At the r2SCAN level, trigonal BaNbSbO6 (P312, no. 149) shows a formation energy of -2.55 eV per atom.

At the r2SCAN level, the orthorhombic Ba2ZnS3 (013) surface (Pnma, no. 62) shows an ionization energy of 4.62 eV.

At the r2SCAN+rVV10 level, the orthorhombic TlAsS3 (100) surface (Immm, no. 71) shows a surface energy of 0.26 J/m².

At the HSE06 level, orthorhombic RaGeSi5N8 (Pmn21, no. 31) shows a theoretical least direct gap of 4.31 eV, a theoretical band gap with spin-orbit coupling of 3.80 eV, a density of 4.92 g/cm³ and an energy above competing phases of 82 meV/atom.